- Sc6NiIn2 in P-62m, No. 189: DFT (r2SCAN) ε′(633 nm) -0.68, absorptive part ε2 of the complex permittivity for 633 nm light 14
- YMgB4 in Pbam, No. 55: DFT (r2SCAN) ε′(633 nm) 4.0, absorptive part ε2 of the complex permittivity for 633 nm light 9.9
- Sc2MgRh5Si2 in P4/mbm, No. 127: DFT (r2SCAN) ε′(633 nm) -2.1, absorptive part ε2 of the complex permittivity for 633 nm light 15
- La2Ni12P7 in P-6, No. 174: DFT (r2SCAN) ε′(633 nm) -1.0, absorptive part ε2 of the complex permittivity for 633 nm light 14